At the PBEsol level, TiSn3S4Te3Se (space group Cm) shows a formation energy of -0.45 eV per atom.